Computed values

Calculations on a neutral aluminum vacancy (site 1 of 4) in rhombohedral ZrHfAl4C5 [R3m] (33-atom cell, chemical potentials of the pure elements) with TPSS (remark: doubtful: it includes the strain energy of another functional's geometry) yield a formation energy of 5.77 eV.